DFT results

* BAs (F-43m, cubic), tensile loading in the [210] direction, uniaxial stress state: DFT-PBEsol (remark: not checked against measurements) engineering strain corresponding to the ideal tensile strength 22.5 %
* monoclinic Hf0.5Zr0.5O2, space group P21/c, with La on 3.12% and P on 3.12% of cation sites, zero pressure, one Hf15Zr15LaPO64 SQS: DFT-HSE06 mean static dielectric constant at fixed strain 19.2, smallest principal component of the clamped static dielectric tensor 16.3, intermediate principal clamped static permittivity ε^S 19.9, largest principal low-frequency dielectric constant, clamped (fixed strain) 21.3
* Si3N4 on the polar faces of GaN, Si atom (bonded to 4 N at 1.70 to 1.89 Å; 2.8 Å from the defect's centre; 2.2 Å into the amorphous Si3N4 from the interface at the Ga face (0001) of GaN) at an N dangling bond (backed by two Si) (charge 0; spin moment 1 μB; 3.3 Å into the amorphous Si3N4 from the interface at the Ga face (0001) of GaN) in a stack: DFT-HSE06 (remark: one small model of the interface) q_IAO(Si) in the ground state 1.48 e
* monoclinic-phase HfO2(001) capacitor with Ti3AlC(001) electrodes, Ti atom (bonded to 1 C at 2.13 Å, 4 Al at 2.68 to 3.00 Å and 1 Hf at 3.19 Å; 2.9 Å from the defect's centre; in the electrode's outer plane) at F on O's site (2.7 Å into the monoclinic HfO2(001) from the electrode's outer plane) in a stack: r2SCAN ΔSCF (remark: atoms' shifts narrowly missed their lab check; one small model of the interface; atoms move off their sites; the stack's own moments are left out) Ti 2p core-level shift (CLS) referenced to the same atom in the defect-free cell -0.29 eV
* heavily La-doped ZnO (P6₃mc) at a doping level of 5.9×10²⁰ cm⁻³ (1.39% of Zn replaced), periodic charge-neutral doping, pristine r2SCAN lattice constants, SOC not included: LAK on r2SCAN geometries (remark: not checked against measurements) doping shift ΔEv of the lowest-energy component of the split VB edge -0.252 eV, share of the valence-band-edge spectral weight in the lowest split level 11 %, ΔE on doping of the 2nd-lowest split VBM level 0.024 eV, spectral weight carried by the second-lowest component of the split valence band maximum 84 %
* reaction AlI3* → AlI2* + I* on Al-terminated γ-TiAl(110) precovered with 17.5 Al per nm², simulation cell of 1.37 nm² in the surface plane: rev-vdW-DF2 (remark: this method missed its lab check on clean surfaces' barriers; the clean surface's value is doubtful) change in transition-state energy from the clean surface, with both energies relative to the gas 0.68 eV
* amorphous In-Ga-Zn-O (In:Ga:Zn = 1:2:1), O atom (bonded to 4 In; 2.75 Å from the defect) at an O vacancy holding two H (charge +2; as one H on metal and a hydroxyl; the missing O was bonded to 2 In, 1 Ga and 1 Zn; nearest metals Zn at 2.0 Å, In at 2.2 Å, In at 2.3 Å, Ga at 2.5 Å and In at 3.4 Å): LAK on r2SCAN geometries (remark: such values missed their lab check; a learned potential made the glass) ¹⁷O NMR quadrupolar coupling parameter C_Q -2.39 MHz
* Si3H8* → SiH3SiH2SiH2* + H* on Br-precovered, Si-terminated NbSi2(10-12) (6.5 Br/nm²), simulation cell of 1.53 nm² in the surface plane: r2SCAN+rVV10//rev-vdW-DF2 (remark: the same calculation in rev-vdW-DF2 missed its lab check on clean surfaces' barriers; the surface itself rearranges; the layer rearranges into a higher form than its reference, and a lower one may exist; the barrier may be far too high, as the top wasn't joined to the reactant; getting through the layer probably has a higher barrier; no saddle, as the path falls straight to the products) apparent barrier along the proposed path, referenced to the gas-phase reactant 0.10 eV